Calculated properties

r²SCAN+rVV10 with PBEsol's Born charges and ε∞ run on rutile polymorph of TiO2, (001) film at +0.5% biaxial strain, space group I212121, the ideal rutile cell's axes a ≤ b, single domain at 0 K and fixed strain (remark: this method missed its lab check; its symmetry isn't settled; undoped rutile TiO2 comes out much too soft) finished: large-signal out-of-plane permittivity over ±1 MV/cm = 335, P(1 MV/cm) − P(0) along the film normal = 29.57 μC cm⁻², energy stored per unit volume at a through-thickness field of 1 MV/cm = 11.95 J/cm³